MoSi2 growth on Si-terminated h-MoSi2(10-11) by thermal ALD with sequential MoF6 and SiH4 pulses, doses: 10 Pa for 2 s then 100 Pa for 10 s, with 5 s purges; a mean-field microkinetic model on optB88-vdW//rev-vdW-DF2 (worse than guessing on published processes) (remark: this model missed its lab check; some by-products' volatility is assumed; saturation is unsure, as dense layers rebuild the surface; self-limited growth; the amount may depend on the film's assumed reach); net Mo growth per cycle at 200 °C 8.6 atoms/nm²; net Si growth per cycle at 200 °C 17 atoms/nm²; net Mo growth per cycle at 300 °C 13 atoms/nm²; net Si growth per cycle at 300 °C 26 atoms/nm²; net Mo growth per cycle at 400 °C 15 atoms/nm²; net Si growth per cycle at 400 °C 30 atoms/nm²
β polymorph of Ga2O3 (C2/m) with 6.3×10²⁰ tungsten atoms per cm³ in place of 1.67% of its gallium atoms, periodic array of neutral dopants, site beside 6 O, at the undoped r2SCAN lattice, site symmetry m; DFT-r2SCAN (remark: not checked against measurements); average W nearest-neighbor distance 2.089 Å; shortest W nearest-neighbor distance 2.053 Å; longest W nearest-neighbor bond length 2.131 Å; deviation of the tungsten position from the ideal site 0.03 Å; net magnetic moment per dopant 2.82 Bohr magnetons; mean undoped-host bond length at the substitution site 1.998 Å